optB86b-vdW predicts that β-TiBr3 [P63/mcm] (remark: doubtful) has a spin polarization around the Fermi energy of 66.75 %.

Stillinger-Weber (force field) predicts that monoclinic HgCd2S2Se [Cm] has a cell volume per atom of 25.9 Å^3/atom.

r2SCAN meta-GGA predicts that orthorhombic In4LaCa [Imm2] has a cell volume per atom of 27.9 Å^3/atom.

vdW-DF-cx gives tetragonal Mo3Nb3N4 [P4mm] an average DOS within approximately ±0.2 eV of the Fermi level of 0.389 states/eV per atom.

DFT-LDA predicts that tetragonal K3CsS2 [P-4m2] has a conduction-band effective mass of 0.34 mₑ.

PET-OMat-S (machine-learned potential) gives monoclinic RhCoTa [C2/m] ((001) in-plane biaxial strain of -1%) a lowest zone-centre optic mode frequency (negative when imaginary) of 104.8 1/cm.

r2SCAN meta-GGA gives monoclinic BiVO5 [C2/c] ((001) in-plane biaxial strain of +1.5%) a strain energy per atom of 1.840 meV atom⁻¹ and an average of the two in-plane principal stresses (tension taken as positive) of 1.246 GPa.

DFT-LDA gives Sc2TiSnN [P4/mmm] an average DOS within approximately ±0.2 eV of the Fermi level of 0.872 states/eV per atom.